Computed values

- triclinic NbSeSI2 in P-1, no. 2, two-dimensional structure, 2-layer: r2SCAN+D3(BJ) electron effective mass m* 0.96 mₑ
- tetragonal Mn2Ga3 in P4/m, no. 83: MACE-MPA-0 (machine-learned potential) elastic constant C44 53.68 GPa, Poisson's ratio νH in the Hill approximation 0.301, longitudinal wave speed cL in a polycrystal 4.430 km s⁻¹, transverse wave speed cT in a polycrystalline solid 2.363 km s⁻¹, Debye temperature ΘD from the average sound velocity 323.8 K
- rock salt CeSb, Bi substitutional on Sb, site fraction 1/16: GGA-PBEsol energy of substitution 0.5 eV
- orthorhombic CaAg2Ga in Pnma, no. 62: r2SCAN+rVV10 near-Fermi-level density of states (DOS, window half-width ≈ 0.4 eV) 0.333 states/eV per atom
- monoclinic Pt3S2Se2Te2 in Cm, no. 8, (010) face, film 7.7 angstroms in thickness: GGA-PBEsol near-Fermi-level density of states (DOS, window half-width ≈ 0.2 eV) 0.410 states/eV per atom
- cubic NaBaZrNbO6 in F-43m, no. 216: HSE calculated width of the largest electronic gap close to EF 3.757 eV, calculated energy of the lowest unoccupied state relative to the highest occupied state 3.757 eV
- tetragonal Ag7Al in I4/mmm, no. 139: EAM (force field) B0 100 GPa
- tetragonal Ca2Ir2In in P4/mbm, no. 127, (100) face, film 10.3 angstroms in thickness: r²SCAN E_vac − EF 2.9 eV